Computed values

CaNi2Zn9 intermetallic (#191); r²SCAN; CIELAB lightness 83; a* (CIELAB colour) -4; b* value -1; CIELAB chroma C* 4
SrCa5Mg3 intermetallic (#193); r²SCAN; CIELAB lightness 84; a* (CIELAB colour) 2; b* value 5; CIELAB chroma C* 5
Sc5HfN6 (C2/m); r²SCAN; CIELAB lightness 48; a* (CIELAB colour) -5; b* value -19; CIELAB chroma C* 19
zirconium ruthenium germanide Zr2RuGe2 (#12); r²SCAN; CIELAB lightness 76; a* (CIELAB colour) 0.00; b* value 2; CIELAB chroma C* 2
BaNi5Ga3 intermetallic (#63); r²SCAN; CIELAB lightness 81; a* (CIELAB colour) 1; b* value 7; CIELAB chroma C* 8
Ag4Au3Sn2 (C2/m); r²SCAN; CIELAB lightness 90; a* (CIELAB colour) 0.00; b* value 5; CIELAB chroma C* 5
RhPt3Ga2 intermetallic (#26); r²SCAN; CIELAB lightness 81; a* (CIELAB colour) 2; b* value 5; CIELAB chroma C* 5
SrPt2ZnIn intermetallic (#119); r²SCAN; CIELAB lightness 75; a* (CIELAB colour) 3; b* value -2; CIELAB chroma C* 4
Mg2In2Bi intermetallic (#127); r²SCAN+rVV10; CIELAB lightness 93; a* (CIELAB colour) 1; b* value 4; CIELAB chroma C* 4
CaMg2Zn3 intermetallic (#194); r²SCAN; CIELAB lightness 90; a* (CIELAB colour) 0.00; b* value 0.00; CIELAB chroma C* 0.00
Sc2CoPd intermetallic (#123); r²SCAN; CIELAB lightness 75; a* (CIELAB colour) 4; b* value 6; CIELAB chroma C* 7
LaYRh2 (P4/mmm); r²SCAN; CIELAB lightness 73; a* (CIELAB colour) 3; b* value 0.00; CIELAB chroma C* 3
Mg3NiIr2In3 intermetallic (#189); r²SCAN; CIELAB lightness 80; a* (CIELAB colour) 1; b* value 9; CIELAB chroma C* 9
GeSc4Te3 (#139); r²SCAN; CIELAB lightness 66; a* (CIELAB colour) 1; b* value -1; CIELAB chroma C* 1
HfFeNi4 (F-43m); r²SCAN; CIELAB lightness 83; a* (CIELAB colour) 4; b* value 10; CIELAB chroma C* 11
barium lanthanum nickel germanide BaLaNi2Ge4 (#38); r²SCAN; CIELAB lightness 71; a* (CIELAB colour) 1; b* value 2; CIELAB chroma C* 2